DFT results

When non-crystalline silicon boron oxynitride (B/(Si+B) = 0.08, N/(N+O) = 0.18) is calculated with r2SCAN with HSE06's shift (remark: a learned potential made the glass), the theoretical Eg (Tauc) is 5.42 eV and the refractive index at 633 nm is 1.561.

When non-crystalline Se0.55Sb0.4S0.05 is calculated with r2SCAN with HSE06's shift (remark: a learned potential made the glass; this method failed a lab check: Tauc gap, between like materials), the theoretical Eg (Tauc) is 1.45 eV.

When non-crystalline S0.3Te0.26Ge0.23Ag0.21 is calculated with r2SCAN with HSE06's shift (remark: a learned potential made the glass; this method failed a lab check: Tauc gap, between like materials), the theoretical Eg (Tauc) is 0.830 eV.

When amorphous Hf66Al29Zr5 oxide is calculated with r2SCAN with HSE06's shift (remark: a learned potential made the glass), the theoretical Eg (Tauc) is 5.62 eV and the refractive index at 633 nm is 2.011.

When amorphous Ti50La41Hf9 oxide is calculated with r2SCAN with HSE06's shift (remark: a learned potential made the glass), the theoretical Eg (Tauc) is 4.48 eV and the refractive index at 633 nm is 2.171.

We ran r2SCAN with HSE06's shift on non-crystalline Al0.48Si0.27Y0.25O1.64 (remark: a learned potential made the glass) and found that its theoretical Eg (Tauc) is 6.15 eV and its refractive index at 633 nm is 1.703.

We ran r2SCAN with HSE06's shift on non-crystalline Zn0.54Ge0.21W0.2Sn0.05O1.66 (remark: a learned potential made the glass) and found that its theoretical Eg (Tauc) is 3.89 eV and its refractive index at 633 nm is 1.914.

We ran r2SCAN with HSE06's shift on non-crystalline Zr0.5Bi0.27Ti0.23O1.86 (remark: a learned potential made the glass) and found that its theoretical Eg (Tauc) is 3.87 eV and its refractive index at 633 nm is 2.313.

We ran r2SCAN with HSE06's shift on non-crystalline Se0.62Ga0.24Ge0.14 (remark: a learned potential made the glass; this method failed a lab check: Tauc gap, between like materials) and found that its theoretical Eg (Tauc) is 1.58 eV.

When non-crystalline S-Te-Ge (40 at.% Te and 10 at.% Ge, balance S) is calculated with r2SCAN with HSE06's shift (remark: a learned potential made the glass; this method failed a lab check: Tauc gap, between like materials), the theoretical Eg (Tauc) is 0.834 eV.

We ran r2SCAN with HSE06's shift on non-crystalline Al0.32La0.31Si0.25Zr0.12O1.69 (remark: a learned potential made the glass) and found that its theoretical Eg (Tauc) is 5.78 eV and its refractive index at 633 nm is 1.823.

When non-crystalline Se0.55Ga0.27Ge0.18 is calculated with r2SCAN with HSE06's shift (remark: a learned potential made the glass; this method failed a lab check: Tauc gap, between like materials), the theoretical Eg (Tauc) is 1.43 eV.

We ran r2SCAN with HSE06's shift on non-crystalline Sb0.44S0.3Ge0.16Si0.1 (remark: a learned potential made the glass; this method failed a lab check: Tauc gap, between like materials) and found that its theoretical Eg (Tauc) is 0.495 eV.

When non-crystalline silicon oxynitride (N/(N+O) = 0.27) is calculated with r2SCAN with HSE06's shift (remark: a learned potential made the glass), the theoretical Eg (Tauc) is 5.68 eV and the refractive index at 633 nm is 1.626.

When non-crystalline Al0.54Si0.29Li0.17O1.48 is calculated with r2SCAN with HSE06's shift (remark: a learned potential made the glass), the theoretical Eg (Tauc) is 6.00 eV and the refractive index at 633 nm is 1.591.

We ran r2SCAN with HSE06's shift on non-crystalline Si0.69Al0.31O1.84 (remark: a learned potential made the glass) and found that its theoretical Eg (Tauc) is 6.67 eV and its refractive index at 633 nm is 1.502.

We ran r2SCAN with HSE06's shift on non-crystalline Ta0.76La0.24O2.26 (remark: a learned potential made the glass) and found that its theoretical Eg (Tauc) is 4.74 eV and its refractive index at 633 nm is 2.104.

We ran r2SCAN with HSE06's shift on non-crystalline Si0.64Mg0.36O1.64 (remark: a learned potential made the glass) and found that its theoretical Eg (Tauc) is 6.27 eV and its refractive index at 633 nm is 1.560.

When non-crystalline In0.54Ge0.26W0.2O1.93 is calculated with r2SCAN with HSE06's shift (remark: a learned potential made the glass), the theoretical Eg (Tauc) is 3.59 eV and the refractive index at 633 nm is 1.981.

When non-crystalline La0.64Zr0.36O1.68 is calculated with r2SCAN with HSE06's shift (remark: a learned potential made the glass), the theoretical Eg (Tauc) is 5.11 eV and the refractive index at 633 nm is 2.103.

We ran r2SCAN with HSE06's shift on non-crystalline Te0.45S0.35P0.15Ge0.05 (remark: a learned potential made the glass; this method failed a lab check: Tauc gap, between like materials) and found that its theoretical Eg (Tauc) is 0.956 eV.

We ran r2SCAN with HSE06's shift on non-crystalline silicon yttrium aluminum boron oxynitride (Y/(Si+Y+Al+B) = 0.28, Al/(Si+Y+Al+B) = 0.22, B/(Si+Y+Al+B) = 0.1, N/(N+O) = 0.15) (remark: a learned potential made the glass) and found that its theoretical Eg (Tauc) is 5.36 eV and its refractive index at 633 nm is 1.759.

We ran r2SCAN with HSE06's shift on amorphous P5Se51S44 (remark: a learned potential made the glass; this method failed a lab check: Tauc gap, between like materials) and found that its theoretical Eg (Tauc) is 1.85 eV.

When non-crystalline Zr0.49Bi0.46Al0.05O1.74 is calculated with r2SCAN with HSE06's shift (remark: a learned potential made the glass), the theoretical Eg (Tauc) is 3.77 eV and the refractive index at 633 nm is 2.295.

We ran r2SCAN with HSE06's shift on non-crystalline Hf0.5Ti0.31Ta0.19O2.1 (remark: a learned potential made the glass) and found that its theoretical Eg (Tauc) is 4.28 eV and its refractive index at 633 nm is 2.201.

We ran r2SCAN with HSE06's shift on amorphous Sb52Si9S39 (remark: a learned potential made the glass; this method failed a lab check: Tauc gap, between like materials) and found that its theoretical Eg (Tauc) is 0.669 eV.

When non-crystalline Sb0.41S0.4Te0.19 is calculated with r2SCAN with HSE06's shift (remark: a learned potential made the glass; this method failed a lab check: Tauc gap, between like materials), the theoretical Eg (Tauc) is 1.14 eV.

When non-crystalline Zn0.72W0.15Si0.13O1.43 is calculated with r2SCAN with HSE06's shift (remark: a learned potential made the glass), the theoretical Eg (Tauc) is 3.62 eV and the refractive index at 633 nm is 1.949.

When amorphous Si oxynitride with 86% N is calculated with r2SCAN with HSE06's shift (remark: a learned potential made the glass), the theoretical Eg (Tauc) is 4.68 eV and the refractive index at 633 nm is 1.991.

When non-crystalline silicon boron oxynitride (B/(Si+B) = 0.17, N/(N+O) = 0.63) is calculated with r2SCAN with HSE06's shift (remark: a learned potential made the glass), the theoretical Eg (Tauc) is 4.93 eV and the refractive index at 633 nm is 1.838.

We ran r2SCAN with HSE06's shift on amorphous Si91Al9 oxynitride with 28% N (remark: a learned potential made the glass) and found that its theoretical Eg (Tauc) is 5.87 eV and its refractive index at 633 nm is 1.652.

We ran r2SCAN with HSE06's shift on non-crystalline HfAlOx (Hf:Al = 57:43) (remark: a learned potential made the glass) and found that its theoretical Eg (Tauc) is 5.74 eV and its refractive index at 633 nm is 1.951.